Calculated properties

| compound | symmetry | method | E_form [eV atom⁻¹] |
|---|---|---|---|
| Gd3YO6 | R-3 | DFT (r2SCAN) | -3.74 |